compound, symmetry, case, functional, result
orthorhombic Zr₄InN₂, "Cmcm, No. 63", N interstitial (Nᵢ), DFT-r2SCAN, N–host binding energy for a single guest atom 1.42 eV; lattice volume expansion due to a single nitrogen interstitial 9.1 Å^3; net cell magnetic moment change ΔM for one added N atom 0.00 Bohr magnetons
spinel MgRh₂O₄(211) slab, -, -, DFT-r2SCAN, E_surf 2.02 J/m^2